First-principles data

initially clean W(110) surface with Cl at a coverage of 1.2 × 10¹⁴ cm⁻², recoil ejection of Cl from the surface, outermost Cl atom with 3 Cl-W bonds to the surface, 4.43 eV recoil along the outward surface normal, 0.85 nm² cell, 0 K, single trajectory; r2SCAN molecular dynamics; Cl kinetic energy perpendicular to the surface at 10.55 fs 3.79 eV; Cl kinetic energy perpendicular to the surface at 23.26 fs 2.71 eV; Cl kinetic energy perpendicular to the surface at 38.57 fs 1.79 eV; Cl kinetic energy perpendicular to the surface at 54.12 fs 1.22 eV; Cl kinetic energy perpendicular to the surface at 77.09 fs 0.79 eV; Cl kinetic energy perpendicular to the surface at 103.72 fs 0.61 eV
initially bare monoclinic HfO2(-111), then modified (added HCl: 3.1 per nm²), recoil ejection of Cl from the surface, kick along the outward normal to the Cl atom, which has 1 Cl-Hf bond to the surface and is outermost, 1.31 nm² cell at 0 K, one trajectory after a recoil of 6.016 eV; r2SCAN molecular dynamics (remark: the fragment may still share charge with the slab where its flight was stopped); Cl kinetic energy perpendicular to the surface at 10.3 fs 5.26 eV; Cl kinetic energy perpendicular to the surface at 19.3 fs 4.42 eV; Cl kinetic energy perpendicular to the surface at 29.8 fs 3.69 eV; Cl kinetic energy perpendicular to the surface at 41.8 fs 3.13 eV; Cl kinetic energy perpendicular to the surface at 53.8 fs 2.73 eV